Calculated properties

Formula	Space group	Functional	E_form [eV atom⁻¹]
hafnium rhodium silicide Hf15RhSi16	Cm, monoclinic	r2SCAN	-0.80
Ga2TeSe2	I4_1md, tetragonal	r2SCAN	-0.62